Simulation summary

Formula; Case; Theory; Remark; Result
B4 ZnO with 8.33% Se occupancy of the anion site; stress-free, Zn48O44Se4 cell, uniform polarization reversal through the layered hexagonal structure; PBEsol; not checked against measurements; "switching barrier 175.4 meV per formula unit; energy of the reversed state relative to the start, with the dopants left in place 0.0 meV per formula unit; spontaneous polarization (half the charge switched along c) 81.7 μC/cm²"
polar o-Hf0.5Zr0.5O2 co-doped with cation-site La (6.25%) and anion-site H (3.12%); stress-free, one quasi-random Hf15Zr15La2O62H2 cell, uniform polarization reversal through the tetragonal structure; PBEsol; not checked against measurements; "switching barrier 60.3 meV per formula unit; energy of the reversed state relative to the start, with the dopants left in place 36.0 meV per formula unit; spontaneous polarization (half the charge switched along c) 48.5 μC/cm²"
wurtzite GaN co-doped with Sr (16.7% of cation sites) and Sn (16.7% of cation sites); stress-free, one quasi-random Ga32Sr8Sn8N48 cell, lowest unconstrained path found for polarization reversal in 48 formula units; HSE06 on r2SCAN+rVV10 geometries; not checked against measurements; switching barrier 62.9 meV per formula unit
polar Pca2₁ Hf0.5Zr0.5O2 containing Ca on 6.25% of cation sites together with compensating O-site vacancies on 3.12% of O sites; (001) film at 0% biaxial strain, one quasi-random Hf15Zr15Ca2O62 cell, uniform polarization reversal with oxygen crossing the cation planes, through Pbcm; r²SCAN; not checked against measurements; "switching barrier 153.5 meV per formula unit; energy of the reversed state relative to the start, with the dopants left in place 1.3 meV per formula unit; spontaneous polarization (half the charge switched along c) 65.0 μC/cm²"
polar o-ZrO2 co-doped with cation-site Sc (6.25%) and anion-site H (3.12%); stress-free, one quasi-random Zr30Sc2O62H2 cell, uniform polarization reversal with oxygen crossing the cation planes, through Pbcm; r2SCAN+rVV10; not checked against measurements; "switching barrier 123.2 meV per formula unit; energy of the reversed state relative to the start, with the dopants left in place -0.1 meV per formula unit; spontaneous polarization (half the charge switched along c) 65.4 μC/cm²"
B4 Al0.67Sc0.33N with 8.33% As occupancy of the anion site; stress-free, one quasi-random Al32Sc16N44As4 cell, lowest unconstrained path found for polarization reversal in 48 formula units; HSE06 on r2SCAN+rVV10 geometries; not checked against measurements; switching barrier 53.0 meV per formula unit
wurtzite GaN co-doped with Mg (16.7% of cation sites) and Ti (16.7% of cation sites); (0001) film at +2% biaxial strain, one quasi-random Ga32Mg8Ti8N48 cell, uniform polarization reversal through the layered hexagonal structure; r2SCAN+rVV10; not checked against measurements; "switching barrier 266.7 meV per formula unit; energy of the reversed state relative to the start, with the dopants left in place 1.1 meV per formula unit; spontaneous polarization (half the charge switched along c) 118.8 μC/cm²"
polar o-phase HfO2 (Pca2_1) doped with Ca on 3.12% of cation sites, with 1.56% of the O sites vacant for charge compensation and a further 3.12% vacant uncompensated; stress-free, one quasi-random Hf31CaO61 cell, uniform polarization reversal through the tetragonal structure; r2SCAN+rVV10; "not checked against measurements; probably an upper bound"; switching barrier 66.7 meV per formula unit